Task: estimate the r2SCAN result for the (0001) surface of Ta4Nb3 (R-3m) (6.6 Å film).
Answer: D(E) averaged from about 0.2 eV below to about 0.2 eV above EF 1.029 states/eV per atom

Task: estimate the HSE06 result for a Sn atom occupying an In lattice site (site 2 of 2) in La₉In₃N₂ (P3̄m1) (1 in 6).
Answer: D(E) averaged from about 0.4 eV below to about 0.4 eV above EF 0.613 states/eV per atom

Task: estimate the r2SCAN+SOC result for Nb8Sn (I4/mmm).
Answer: average volume per atom 18.5 A^3/atom

Q: What does PET-MAD-S 1.6 (machine-learned potential) give for Ag₅Pd₃ (C2/m)?
A: The average volume per atom is 16.4 A^3/atom.

Task: estimate the r2SCAN+SOC result for a Ta₂NbWC₃(112̄0) slab (R3m) (6.2 Å film).
Answer: vacuum work function 3.94 eV

Task: estimate the HSE06 result for FeCuO (P4/nmm) (remark: not the ground state).
Answer: D(E) averaged from about 0.2 eV below to about 0.2 eV above EF 0.224 states/eV per atom, electron spin polarization in an energy window around EF -47.27 % and largest single-site spin moment (m_max) 3.745 μ_B

Q: What does r2SCAN+rVV10 give for ZrNiGe (Pnma)?
A: The average volume per atom is 15.4 A^3/atom.

Q: What does PBEsol give for ScZr₂ZnN (P4/mmm)?
A: The D(E) averaged from about 0.4 eV below to about 0.4 eV above EF is 0.466 states/eV per atom.

Q: What does PET-MAD-S 1.6 (machine-learned potential) give for a Lu atom occupying a Pd lattice site in palladium diselenide (Pbca) (1 in 8)?
A: The substitution energy E_sub is -2.79 eV.

Q: What does r2SCAN give for a CaPt₂GaSi(100) slab (P4/nmm) (4.1 Å film)?
A: The nearest-neighbor distance averaged over all atoms is 2.486 angstrom, the film thickness (nucleus to nucleus) is 2.404 angstrom and the minimum interatomic distance is 2.333 angstrom.

Q: What does PET-OMat-S (machine-learned potential) give for Nb₂Co₂In (P4/mbm)?
A: The compression modulus is 171 GPa.

Task: estimate the HSE06 result for Hg substituting for In (site 1 of 3) in In6GaAs7 (I-4m2) (1 in 12).
Answer: calculated energy gap between occupied and unoccupied states 0.000 eV

Task: estimate the r2SCAN result for an ordered Cd₀.₅Hg₀.₅S(112̄0) slab (R3m) (4.1 Å film).
Answer: E_vac − E_VBM 5.96 eV

Task: estimate the HSE06 result for MgYScAl (F-43m).
Answer: D(E) averaged from about 0.2 eV below to about 0.2 eV above EF 0.430 states/eV per atom and average vF 4.957 10⁵ m/s

Task: estimate the PBEsol result for a lanthanum sesquiselenide(110) slab (P2₁/m) (11.3 Å film).
Answer: EA 4.30 eV

Task: estimate the MACE-MPA-0+D3(BJ) (machine-learned potential) result for a Te atom occupying a P lattice site in ordered GaP₀.₂₅As₀.₇₅ (P4̄m2) (1 in 4).
Answer: substitution energy E_sub 0.29 eV